Calculated properties

Compound & Space group & Case & Functional & Length of the most stretched Ge–Ge bond at 0% shear strain [Å] & Length of the most stretched Ge–Ge bond at 1.4% shear strain [Å] & Length of the most stretched Ge–Ge bond at 3.5% shear strain [Å] & Length of the most stretched Ge–Ge bond at 7% shear strain [Å] & Length of the most stretched Ge–Ge bond at 10.5% shear strain [Å] & Length of the most stretched Ge–Ge bond at 14% shear strain [Å] \\
\hline
Ge & Fd$\bar{3}$m & ordered alloy with indium at a site fraction x = 1/16 on the germanium sublattice, neutral Ge$_{15}$In supercell, space group F$\bar{4}$3m, (111)[11$\bar{2}$] shear, all other stress components relaxed & r2SCAN & 2.453 & 2.456 & 2.461 & 2.469 & 2.479 & 2.489 \\